According to optPBE-vdW, Sn3SeS5 in R3 has a hole effective mass (harmonic mean over directions) of 1.085 m0.
According to r²SCAN, SnMgAsSb in R3m has a volume per atom of 30.9 A^3/atom.
At the HSE06 level, strontium niobium nickel arsenide (SrNbNiAs2) in I-4m2 shows a formation energy from the elements of -0.78 eV per atom.
According to PBEsol on HSE06 bands with spin–orbit coupling, CuPt-ordered Ga0.5Al0.5As (remark: doubtful) has an electron mobility (directional average, 300 K) of 3865 cm² V⁻¹ s⁻¹, an in-plane (basal) electron mobility at 300 K of 4311 cm² V⁻¹ s⁻¹, a μn (∥ c, T = 300 K) of 2975 cm² V⁻¹ s⁻¹, a directionally averaged hole mobility at 300 K of 243.9 cm² V⁻¹ s⁻¹, a 300 K ab-plane hole mobility μh of 253.5 cm² V⁻¹ s⁻¹ and a c-axis hole mobility at 300 K of 224.7 cm² V⁻¹ s⁻¹.
At the GW (G₀W₀@PBEsol) level, BiTeS2 in C2 shows a computed direct band gap of 1.119 eV.
At the PBEsol level, the La-Cu-In compound LaCu4In2 in I4/mmm (on the lattice of LaPd4In2) shows an electronic DOS in a window of about ±0.2 eV centered on the Fermi energy of 0.381 states/eV per atom.
According to r²SCAN, VAg3S2Se2 in Cmm2 (remark: doubtful) has a mean high-frequency relative permittivity of 5.667 and a zero-frequency electronic refractive index (directional average) of 2.381.
At the PBEsol level, Si2CN4 in Aea2 (-1% biaxial strain in the (001) plane) (remark: without LO-TO splitting) shows an ω_max(Γ) of 2336 cm^-1.
According to PET-OMAD-S (machine-learned potential), Cd4Zn4S5Se3 in R3m has a lowest zone-center optical phonon frequency (negative if imaginary) of 20.42 cm^-1.
At the PET-MAD-S 1.6 (machine-learned potential) level, ordered In0.6Ga0.2Al0.2As in R3m shows a bulk modulus K of 60 GPa.
According to HISS, titanium vanadium silicide (Ti2VSi2) in P4/mbm (-1% uniaxial strain along [110]) has a computed E_gap of 0.00 eV.
According to HSE12, rocksaline MoMgN2 (+1% biaxial strain in the (0001) plane) has a computed direct band gap of 2.640 eV.